DFT results

Compound	Space group	System	Theory	Result
LiNi₂IO₆	R3	Vac_Li⁰, calculated in a cell of 40 atoms	SCAN+rVV10	total spin moment per cell 1.001 Bohr magnetons; highest spin magnetic moment among all atomic sites 1.664 Bohr magnetons
keatite (SiO₂)	-	F_O (site 1 of 3), 1 out of 24	r2SCAN+rVV10	total spin moment per cell 1 Bohr magnetons